DFT results

r2SCAN+rVV10 run on ordered CdTe₀.₅S₀.₅ in I-42d finished: elastic constant (C11) = 62.8 GPa, elastic constant (C12) = 45.8 GPa, elastic constant (C13) = 46.4 GPa, elastic constant (C33) = 62.9 GPa, elastic constant (C44) = 22.6 GPa, elastic constant (C66) = 20.7 GPa
DFT-r2SCAN run on Y₂Rh₅As₂ in P4/mmm finished: interband ε2 (3 eV) = 11, interband ε2 (5 eV) = 7.5
DFT-r2SCAN run on ScCu₂Au in Pmmn finished: shear modulus = 32.0 GPa, Young's modulus = 88.6 GPa, Poisson ratio = 0.38, density = 10.1 g/cm³, hydrostatic bulk modulus = 127 GPa, universal anisotropy index = 3.2
DFT-r2SCAN run on MgZrTi in Cmcm finished: largest spin moment within a sphere = 0.69 μB
DFT-r2SCAN run on Cs₂Sr(N₃)₄ in Cmcm finished: electron mass (along c) = 1.4 m_e, electron mass (along a) = 2.4 m_e, electron mass (along b) = 18 m_e
DFT-r2SCAN run on PtCuGa₂ in P-1 finished: resistivity times mean free path along worst axis = 14.9 ×10⁻¹⁶ Ω m²
r2SCAN+rVV10 run on C₆H₂₈As₄N₂O₂₀Zn₄ in P-1 finished: mean Bader basin volume (N) = 8.7 Å³, mean Bader basin volume (H) = 4.0 Å³, mean Bader basin volume (Zn) = 9.1 Å³, mean Bader basin volume (C) = 8.7 Å³, mean Bader basin volume (As) = 7.8 Å³, mean Bader basin volume (O) = 15.5 Å³
r2SCAN+rVV10 run on RbNa₂AcCl₆ in R3 finished: nearest neighbours (Na–Cl) = 2.72 Å, nearest neighbours (Ac–Cl) = 2.90 Å, nearest neighbours (Rb–Cl) = 3.18 Å
r2SCAN+rVV10 run on potassium hexabromoiridate(IV) (K₂IrBr₆) in Fm-3m finished: permittivity at 633 nm (ε1) = 4.2, permittivity at 633 nm (ε2) = 0.22
r2SCAN+rVV10 run on C8H20NiO4P2S4 in P21/c finished: volume = 11 Å³ per atom
DFT-r2SCAN run on W₃Mn₂₀C₆ in R-3m finished: shear modulus = 100 GPa, Young's modulus = 243 GPa, Poisson ratio = 0.22, density = 9.15 g/cm³, hydrostatic bulk modulus = 142 GPa, universal anisotropy index = 0.18
DFT-r2SCAN run on calcium sulfate (CaSO₄) in Pmn2₁ finished: energy above hull = 31 meV/atom, cohesive energy = 5.09 eV/atom, density = 2.95 g/cm³; vs lab value: CaSO4 (CaSO4 II (anhydrite), Cmcm): density = 2.96 g/cm³; CaSO4 (Cmcm): cohesive energy = 2887.8 kJ/mol (298 K, standard enthalpy of atomisation)
r2SCAN+rVV10 run on C₄H₈Cl₃MnN in Cmc2₁ finished: electrons per atom (filled shells, C 2p) = 2.9, band centre from the valence band top (filled shells, C 2p) = -5.43 eV, electrons per atom (filled shells, Cl 3p) = 5.7, band centre from the valence band top (filled shells, Cl 3p) = -2.65 eV
DFT-r2SCAN run on strontium aluminum niobate (Sr₂AlNbO₆) in Fm-3m finished: mean Bader basin volume (Sr) = 15.3 Å³, mean Bader basin volume (Al) = 3.2 Å³, mean Bader basin volume (Nb) = 8.6 Å³, mean Bader basin volume (O) = 12.6 Å³
DFT-r2SCAN run on tribarium tungstate (Ba₃WO₆) in P1 finished: electron mass (at 4° from [10−1]) = 1.7 m_e, electron mass (at 19° from the normal to the ac plane) = 2.5 m_e, electron mass (at 11° from [111]) = 6.1 m_e
DFT-r2SCAN run on La₂Rh₄GaSi₃ in P-4m2 finished: formation energy = -1.0 eV per atom
DFT-r2SCAN run on V2Cr6Mn in C2/m finished: mean Bader basin volume (V) = 11.6 Å³, mean Bader basin volume (Cr) = 13.3 Å³, mean Bader basin volume (Mn) = 14.3 Å³
DFT-r2SCAN run on La₃Ag₂Sn₄ in C2/m finished: elastic constant (C46) = 0.1 GPa
DFT-r2SCAN run on Ti₆ZnSn in P-6m2 finished: sizes of spin moments (with spin-orbit coupling, Ti) = 0.39 μB, net spin moment (with spin-orbit coupling) = 0.08 μB per formula unit
DFT-r2SCAN run on Ti4Pd3Pt in Pmmm finished: mean Bader charge (Ti) = 1.38 e, mean Bader charge (Pd) = -1.29 e, mean Bader charge (Pt) = -1.66 e
DFT-HSE06 run on Ti₃S₄ in C2/m finished: calculated gap of one spin = 0.77 eV
DFT-r2SCAN run on K₂Ag₄S₃ in C2/m finished: hole mass (along b) = 0.18 m_e, hole mass (along c) = 1.4 m_e, hole mass (normal to the bc plane) = 5.1 m_e
DFT-r2SCAN run on Ti₃GaAl₂ in Cmmm finished: electrons per atom (filled shells, Al 3p) = 2.4, band centre from the Fermi level (filled shells, Al 3p) = -3.04 eV
DFT-HSE06 run on Mg2SnNb2O8 in C2/c finished: calculated band gap = 3.4 eV
DFT-r2SCAN run on monazite-type praseodymium orthovanadate finished: shear modulus = 46.0 GPa, Young's modulus = 121 GPa, Poisson ratio = 0.32, density = 5.20 g/cm³, hydrostatic bulk modulus = 110 GPa, universal anisotropy index = 0.99; vs lab value: PrVO4 (I41/amd): density = 4820 kg/m³, or 4.82 g/cm³
DFT-r2SCAN run on AgAuCd₂ in Fm-3m finished: nearest neighbours (Ag–Cd) = 2.90 Å, nearest neighbours (Au–Cd) = 2.90 Å
r2SCAN+rVV10 run on BaTeCl₆ in C2/m finished: distance to the next valence band = 1.03 eV
DFT-r2SCAN run on GdTa₃O₉ in Pnma finished: mean Bader basin volume (Gd) = 14.2 Å³, mean Bader basin volume (Ta) = 8.9 Å³, mean Bader basin volume (O) = 12.5 Å³
r2SCAN+U run on Cr2Si2O7 in C2/m finished: shear modulus = 90.0 GPa, Young's modulus = 234 GPa, Poisson ratio = 0.30, density = 3.92 g/cm³, hydrostatic bulk modulus = 192 GPa, universal anisotropy index = 0.49
DFT-r2SCAN run on MgNi3Al2 in P4/mmm finished: wavelength (dip in reflectance) = 520 nm, reflectance (dip in reflectance) = 42 %
DFT-r2SCAN run on V₁₂Ga₃Sn in Pmmm finished: calculated band gap = 0.0 eV
r2SCAN+U run on BiCrPaO₅ in C2/c finished: hole mass (along b) = 5.5 m_e, hole mass (at 13° from a) = 8.6 m_e, hole mass (at 13° from the normal to the ab plane) = 13 m_e